* monocation [Hf(C2H4NO2)(OH)2(H2O)3]⁺ in water solution, pentagonal bipyramidal, singlet, ligand bound by 1 amine N and 1 carboxyl O; ligand, in any protonation state: glycinate: B3LYP-D4/C-PCM with no outer waters bond length from Hf to the ligand's carboxyl O 2.145 Å, bond length from Hf to the ligand's amine N 2.353 Å, bond length from Hf to hydroxide 1.999 Å, shortest bond length from Hf to water 2.263 Å, longest bond length from Hf to water 2.331 Å